## Cs2As3 (Fmmm), Si_As defect (site 2 of 2), substituted fraction x = 1/18
r2SCAN+rVV10 results
remark: doubtful: it includes the strain energy of another functional's geometry
substitutional energy: 0.97 eV

## ordered In0.25Ga0.75As0.5Sb0.5 (Cm)
DFT-HSE06 results
remark: doubtful: the gap is so narrow that the bands may be inverted
harmonic average of the effective mass of holes over crystal directions: 0.081 m_0

## PtAl4Si (R-3m), neutral Al-on-Si antisite, 24-atom cell, from the pure elements
DFT (LDA) results
remark: doubtful: it includes the strain energy of another functional's geometry
formation enthalpy: 0.42 eV

## Hf4AuGeN2 (P-6m2), Vac_Au (q = 0) defect, 32-site supercell
DFT-r2SCAN results
mean density of states in a window of roughly ±0.4 eV centred on E_F: 0.399 states/eV per atom